We ran r²SCAN+rVV10 on intermetallic K₃Bi₂ (space group No. 15) and found that its density is 4.40 g/cm3, its energy relative to competing phases is 20 meV atom⁻¹, its cohesive energy E_c is 2.04 eV atom⁻¹ and its density of states at the Fermi level is 0.75 per eV per atom. We ran DFT-r2SCAN on intermetallic NiZn₂ (space group No. 123) and found that its density is 7.20 g/cm3, its cohesive energy E_c is 2.72 eV atom⁻¹ and its density of states at the Fermi level is 0.33 per eV per atom. When cadmium manganese iodide (Cd₂MnI₆) (space group No. 6) is calculated with r²SCAN+U, the density is 5.09 g/cm3 and the energy relative to competing phases is 32 meV atom⁻¹. When lithium beryllium oxide (Li₂BeO₂) (space group No. 45) is calculated with DFT-r2SCAN, the density is 2.38 g/cm3, the energy relative to competing phases is 37 meV atom⁻¹ and the cohesive energy E_c is 4.88 eV atom⁻¹. When Li3MgNi4O8 (space group P-1) is calculated with DFT-r2SCAN, the density is 4.97 g/cm3, the energy relative to competing phases is 14 meV atom⁻¹ and the cohesive energy E_c is 4.66 eV atom⁻¹. When potassium platinum sulfide (K₂PtS₂) (space group No. 71) is calculated with DFT-r2SCAN, the density is 4.64 g/cm3, the energy relative to competing phases is -117 meV atom⁻¹ and the cohesive energy E_c is 3.78 eV atom⁻¹. We ran DFT-r2SCAN on cubic perovskite rubidium lead trichloride (space group No. 221) and found that its density is 3.67 g/cm3, its energy relative to competing phases is 57 meV atom⁻¹ and its cohesive energy E_c is 3.19 eV atom⁻¹. When InGeTe₃ (space group No. 162) is calculated with r²SCAN+rVV10, the density is 5.94 g/cm3, the energy relative to competing phases is -27 meV atom⁻¹ and the cohesive energy E_c is 3.11 eV atom⁻¹. When copper cobalt oxide (Cu₂CoO₃) (space group No. 59) is calculated with r²SCAN+U, the density is 6.39 g/cm3 and the energy relative to competing phases is 39 meV atom⁻¹. When potassium iron nitride (K₂FeN₂) (space group No. 139) is calculated with DFT-r2SCAN, the density is 2.49 g/cm3 and the cohesive energy E_c is 2.89 eV atom⁻¹. As measured, KO2 (tetragonal, I4/mmm) has a density of 2.16 g/cm³. When potassium dioxide (KO₂) (space group No. 15) is calculated with DFT-r2SCAN, the density is 2.05 g/cm3, the energy relative to competing phases is 56 meV atom⁻¹ and the cohesive energy E_c is 3.07 eV atom⁻¹. We ran DFT-r2SCAN on intermetallic Ba₂Pt₁₀Ag₂Hg₅ (space group No. 5) and found that its density is 15.34 g/cm3, its energy relative to competing phases is 25 meV atom⁻¹, its cohesive energy E_c is 3.99 eV atom⁻¹ and its density of states at the Fermi level is 0.39 per eV per atom. We ran r²SCAN+rVV10 on potassium lithium scandium selenide (KLiSc₂Se₄) (space group No. 63) and found that its density is 4.08 g/cm3 and its cohesive energy E_c is 4.52 eV atom⁻¹. We ran DFT-r2SCAN on SiB₂P₂ (space group No. 160) (without spin polarization) and found that its density is 2.83 g/cm3, its cohesive energy E_c is 4.98 eV atom⁻¹ and its density of states at the Fermi level is 0.14 per eV per atom. When ruthenium rhenium oxide (RuReO₄) (space group No. 4) is calculated with DFT-PBEsol, the density is 9.25 g/cm3 and the density of states at the Fermi level is 0.42 per eV per atom. When In4PbBi4 (space group P3m1) is calculated with DFT-r2SCAN, the density is 7.11 g/cm3, the energy relative to competing phases is 27 meV atom⁻¹, the cohesive energy E_c is 2.44 eV atom⁻¹ and the density of states at the Fermi level is 0.07 per eV per atom. When CoVO3F (space group Pc) is calculated with r²SCAN+U, the density is 4.59 g/cm3 and the energy relative to competing phases is 26 meV atom⁻¹. When RbNaSiF₆ (space group No. 216) is calculated with DFT-PBE, the density is 2.96 g/cm3, the energy relative to competing phases is 33 meV atom⁻¹ and the cohesive energy E_c is 4.57 eV atom⁻¹. We ran r²SCAN+rVV10 on PaOBrF₂ (space group No. 12) and found that its density is 5.70 g/cm3 and its cohesive energy E_c is 5.97 eV atom⁻¹. We ran DFT-r2SCAN on intermetallic BaZnGa (space group No. 194) and found that its density is 5.26 g/cm3, its energy relative to competing phases is 46 meV atom⁻¹, its cohesive energy E_c is 2.49 eV atom⁻¹ and its density of states at the Fermi level is 0.81 per eV per atom. When intermetallic ThMn₅ (space group No. 38) is calculated with DFT-r2SCAN, the density is 7.73 g/cm3, the energy relative to competing phases is 7 meV atom⁻¹, the cohesive energy E_c is 3.70 eV atom⁻¹ and the density of states at the Fermi level is 0.43 per eV per atom. We ran r²SCAN+rVV10 on barium nickel carbide (BaNiC₂) (space group No. 38) and found that its density is 5.88 g/cm3, its energy relative to competing phases is 12 meV atom⁻¹ and its cohesive energy E_c is 5.76 eV atom⁻¹. When sodium lithium aluminum fluoride (NaLi₂AlF₆) (space group No. 146) is calculated with DFT-r2SCAN, the density is 2.89 g/cm3, the energy relative to competing phases is 25 meV atom⁻¹ and the cohesive energy E_c is 4.75 eV atom⁻¹. When potassium copper arsenide (K₂CuAs) (space group No. 63) is calculated with DFT-PBE, the density is 3.13 g/cm3, the energy relative to competing phases is -21 meV atom⁻¹ and the cohesive energy E_c is 2.41 eV atom⁻¹.